{"formula": "trigonal Ta2CrC3", "sg": "#164", "xc": "PET-OMat-S (machine-learned potential)", "formation enthalpy [eV per atom]": -0.35}
{"formula": "monoclinic SnGeSiN4", "sg": "#6", "case": "uniaxially strained by +1% along [100]", "xc": "DFT (PBEsol)", "calculated lowest direct bandgap [eV]": 1.614}
{"formula": "anti-CdI2-type dititanium monoxide", "sg": "#164", "case": "(0001) plane strained biaxially by -4.5%", "xc": "DFT (PBE)", "lowest optical phonon frequency at Γ (imaginary shown as negative) [cm⁻¹]": 165.0}
{"formula": "monoclinic Pt3Pd4NiSi8", "sg": "#6", "case": "uniaxially strained by -3% along [100]", "xc": "DFT-LDA", "density of electronic states g(E) within roughly 0.4 eV on either side of the Fermi level [states/eV per atom]": 0.267, "total energy per atom referenced to zero strain [meV atom⁻¹]": 7.916, "tension-positive uniaxial stress [GPa]": -5.753}